Simulation summary

| Formula | System | Functional | Remark | Result |
|---|---|---|---|---|
| Cl-covered Si(001)-2×1 | reaction GeH2(g) + Cl* → GeH2Cl* (insertion in a surface bond) at a surface Si atom, 2.36 nm² cell | transition-state theory on r2SCAN+rVV10 | not checked against measurements | log10 of the number of barrier crossings per second per free site from the gas at 1 Torr, 400 °C 3.9; log10 of the number of barrier crossings per second per free site from the gas at 1 Torr, 600 °C 3.4; log10 of the number of barrier crossings per second per free site from the gas at 1 Torr, 800 °C 3.1; log10 of the number of barrier crossings per second per free site from the gas at 1 Torr, 1000 °C 3.0; log10 k (s⁻¹) for barrier crossing from the adsorbed state, 400 °C 12.0; log10 k (s⁻¹) for barrier crossing from the adsorbed state, 600 °C 12.1 |
| (101) surface of α-cristobalite SiO2 with a single-silanol density of 4.9 nm⁻² | etch step (*O)SiF3 + COF2(g) → *OCOF + SiF4(g) (COF2 breaking the last Si-O back bond; once the site has reacted with 2 HF), 1.63 nm² surface cell | transition-state theory on HSE06-D3(BJ)//r2SCAN+rVV10 with a ωB97M-V cluster correction | r2SCAN+rVV10 missed its lab check on barriers | decadic logarithm of the barrier-crossing frequency per vacant site in s⁻¹ from the gas at 1 Torr and 25 °C -38.3; decadic logarithm of the barrier-crossing frequency per vacant site in s⁻¹ from the gas at 1 Torr and 250 °C -22.5; decadic logarithm of the barrier-crossing frequency per vacant site in s⁻¹ from the gas at 1 Torr and 600 °C -13.9; log₁₀ of the surface reaction rate constant k (s⁻¹) from the adsorbed state at 25 °C -32.0; log₁₀ of the surface reaction rate constant k (s⁻¹) from the adsorbed state at 250 °C -14.5; log₁₀ of the surface reaction rate constant k (s⁻¹) from the adsorbed state at 600 °C -5.1 |
| dimerized Si0.5Ge0.5(100)-(2×1) with all dimer atoms singly capped by hydrogen | etch step (*Ge)2(*SiH)GeH + NF2(g) → (*Ge)2(*SiH)Ge• + NHF2(g) (NF2• taking H), 1.22 nm² surface cell | transition-state theory on r2SCAN+rVV10 | this method missed its lab check on barriers; one random arrangement of the alloy; semilocal DFT tends to lower or remove radicals' barriers | decadic logarithm of the barrier-crossing frequency per vacant site in s⁻¹ from the gas at 1 Torr and 25 °C 0.3; decadic logarithm of the barrier-crossing frequency per vacant site in s⁻¹ from the gas at 1 Torr and 250 °C 1.3; decadic logarithm of the barrier-crossing frequency per vacant site in s⁻¹ from the gas at 1 Torr and 600 °C 2.0; log₁₀ of the surface reaction rate constant k (s⁻¹) from the adsorbed state at 25 °C 8.4 |